Simulation summary

monoclinic zirconium oxide [P2₁/c, #14], La(Zr)-Vac(O), charge +2, spin 1/2, on the O site with 3 Zr at a mean 2.09 Å, about C1 symmetry, nucleus: Zr with 7 O at 2.04 to 2.25 Å, 2.21 Å from the atom with the most spin
functional: r2SCAN on HSE06 geometries
remark: the isotropic part is numerically unsure by about 3 MHz; the isotropic part lacks core polarization; in a test radical the isotropic part was over 25% off the all-electron value
isotropic ⁹¹Zr hyperfine coupling a: 8.39 MHz

HfZrO4 [Pc], Cr on Hf's site, polar orthorhombic phase, Hf and Zr in alternate (001) planes, charge -1, spin 3/2, about C1 symmetry, nucleus: Zr with 7 O at 2.04 to 2.27 Å, 3.36 Å from the atom with the most spin
functional: r2SCAN on HSE06 geometries
remark: hardly checked against measurements for such a metal; the isotropic part is numerically unsure by about 3 MHz; the isotropic part lacks core polarization; in a test radical the isotropic part was over 25% off the all-electron value
isotropic ⁹¹Zr hyperfine coupling a: -2.39 MHz